Calculated properties

With r2SCAN+rVV10 and r2SCAN, we obtain for WMo2Se6 in P3m1 an average longitudinal optical (LO) phonon energy of 36 meV.